DFT results

Crystal, Symmetry, System, Theory, Remark, Result
cubic boron arsenide, -, "N replacing As, neutral", r2SCAN, -, off-center displacement of N 0.00 Å
bixbyite In2O3, Ia-3, "interstitial H, in the lowest form on its migration path", r2SCAN, not checked against measurements, "lowest principal value of the elastic dipole tensor for q = +1, E_F = E_VBM (positive = expansive) 2.9 eV; intermediate principal double-force moment of the defect (elastic dipole, positive = expansive), charge +1, Fermi level at the top of the valence band 3.7 eV; largest principal value of the elastic dipole tensor in charge state +1 with the Fermi level at the VBM (positive for lattice expansion) 5.3 eV"
clean Ru(0001), -, "surface Ru atom (bonded to 9 Ru, and to 2 C of the adsorbate; 0.1 Å above the adsorbate-free surface's top heavy atom; one of 2 alike) beside reacted thiophene (rearranged), coverage 0.99 per nm²", r²SCAN ΔSCF on r²SCAN+rVV10 geometries, "its lab check passed, but had no case like this; other products may be lower", Fermi-referenced Ru 3d5/2 XPS binding energy calibrated to a single measured peak 279.66 eV; binding energy offset of the ruthenium 3d5/2 photoemission peak from the substrate's own peak -0.33 eV; initial-state contribution to the substrate-referenced ruthenium 3d5/2 binding-energy shift -0.34 eV; core-hole screening contribution to the Ru 3d5/2 BE shift relative to the substrate signal 0.01 eV
dirhodium phosphide, Fm-3m, -, PBEsol, not checked against measurements, electron-phonon coupling constant λ 0.178; λ_tr 0.166; ω_ln (log-averaged phonon frequency) 20.0 meV
O + Bi system (two neutral atoms in free space), -, "lowest electronic state found, relative to the separate atoms", scalar-relativistic PBE0, not checked against measurements, E_int at R = 0.5 Å 1064.5 eV; E_int at R = 0.6 Å 596.9 eV; E_int at R = 0.7 Å 349.9 eV; E_int at R = 0.8 Å 212.7 eV
the gas-phase oxidative addition IrH(CO)3 + HCl → IrH2Cl(CO)3, -, -, ωB97X-D3(BJ), -, net atomic charge of Ir in the product from Hirshfeld population analysis 0.06 e
clean β-Si3N4(10-10) slab, -, "Cl atom (in Cl2Hf; bonded to Hf) of reacted HfCl4 (split into Cl2Hf (on N and Si) and 2 × Cl (on Si)), coverage 0.76 per nm²", PBEsol ΔSCF on r²SCAN+rVV10 geometries, "its lab check passed, but had no case like this; other products may be lower", Cl 2p3/2 core-electron binding energy (CEBE) from the adsorbate-free substrate's vacuum level on a scale anchored to one measured line 205.07 eV
gaseous Si(hmds)(OMe)3, -, hmds: bis(trimethylsilyl)amido, PBE0-D3(BJ), -, "molecular dipole moment 0.94 D; energy of the highest-lying occupied molecular orbital -7.12 eV; calculated HOMO–LUMO gap 6.82 eV; ZPE 943.3 kJ/mol; molar entropy under standard conditions of pressure, 298 K 720 J/(mol K); harmonic frequency of the strongest IR band 941 cm^-1"
rutile germanium dioxide, P4_2/mnm, "P replacing Ge, charge +1, no free-carrier scattering, 1e20 defects/cm³, 300 K, relaxation-time approximation", HSE06 (partly with r²SCAN force constants) + T-matrix and Boltzmann transport, the same calculation in r2SCAN missed its lab check on dopants that give free carriers; the defect's scattering is probably a little low, upper cutoff frequency for 50% of the cumulative phonon thermal conductivity 3.7 THz; MFP below which phonons contribute 50% of the lattice thermal conductivity 73 nm
third intermediate in the aqueous cleavage of the Si-N bond of SiF3-NHSiH3 (a cluster model of silicon nitride) by F⁻ with NH4⁺, -, "3 further explicit waters, etchant at 1 mol/L, its parts already together, associative path; at this point: adduct", B3LYP-D4/C-PCM, -, Si(central)–N(leaving) bond length 1.970 Å; new-bond length d(Si–O) 1.837 Å; ∠(new ligand–central atom–leaving group) 86 degrees
KNbO3 perovskite, -, "(001) film at 0% biaxial strain, space group R3m, pseudocubic axes a ≤ b, single domain at 0 K and fixed strain", PBEsol, "the same calculation in r2SCAN+rVV10 missed its lab check; the cell is polar, so this may be a frozen ferroelectric's response", "large-signal ε_r (E ⊥ film plane, ±1 MV/cm) 48.6; out-of-plane ΔP at 1 MV/cm (stiffer polarity) 3.41 μC/cm2; out-of-plane energy storage density at 1 MV/cm (stiffer polarity) 1.63 J/cm³"
CsCl-type NiAl(110) / about 10 Å of melt-quenched Ta3SiN2 / CsCl-type NiAl(110) junction, -, "the lowest in energy of 3 small samples, listed from the bottom up, close-packed rows parallel", RPBE, the same calculation in r2SCAN missed its lab check; a learned potential made the glass, rigid-separation work at the weakest cleavage plane 2.97 J/m²; work of separation after relaxation at the weakest rigid cleavage plane 2.23 J/m²; rigid work of separation (between the lower NiAl and the Ta3SiN2) 3.09 J/m²; rigid work of separation (between the Ta3SiN2 and the upper NiAl) 3.30 J/m²
the aqueous cleavage of the P-O bond of [PH(O)2-OPH(O)2]²⁻ by water, -, "3 further explicit waters, in pure water, associative path", ωB97M-V/SMD//B3LYP-D4, this method missed its lab check; continuum solvation is poor at so high a charge, "overall free-energy barrier ΔG‡ (25 °C, largest climb from the reactants or any earlier minimum) 127.8 kJ/mol; base-10 logarithm of the per-bond Eyring rate (s⁻¹) in neat water at 25 °C -9.6"
gaseous TiCl2(O2CH), -, name: dichloro(formato)titanium, ωB97M-V//ωB97X-D3(BJ), not checked against measurements, adiabatic ionization potential 8.49 eV
methylated amorphous SiO2 with 2.8 × 10¹⁴ Si-CH3/cm² and 1.4 × 10¹⁴ OH/cm² (SiOCH model), -, "reaction O-H* + CoCp(CO)2 → O-Co(CO)2* + CpH (CoCp(CO)2 = dicarbonyl(cyclopentadienyl)cobalt) at a full inhibitor layer of bis(dimethylamino)dimethylsilane (bound by SiMe2(NMe2)2 + H* → SiC4H12N* + C2H7N; 0.7 per nm²), 1.45 nm² cell, gas at 10 Pa", transition-state theory on r²SCAN+rVV10, not checked against measurements; one patch of a glass that a learned potential made; the slab may have a lower form; with estimated vibrations, log10 of the attempt frequency for reaction from the adsorbed state in s⁻¹ at 250 °C 12.3; log10 of the forward rate constant from the adsorbed state (s⁻¹) at 250 °C -7.2
interstitial H near the interface of amorphous SiO2 on amorphous InGaZnO4, -, "4.0 Å into the amorphous InGaZnO4 from interface 2, bonded to 1 O at charge +1, bonded to 1 Ga at charge -1", HSE06, one site in one model; one charge is only metastable; its depth differs with its charge; this method missed its lab check, "defect level (+1/0) above E_V of a-InGaZnO4 5.87 eV; E_C − E_t (+1/0, a-InGaZnO4) -3.24 eV; defect level (+1/0) above E_V of a-SiO2 7.04 eV; E_C − E_t (+1/0, a-SiO2) 0.43 eV; defect level (+1/-1) above E_V of a-InGaZnO4 3.72 eV; E_C − E_t (+1/-1, a-InGaZnO4) -1.10 eV"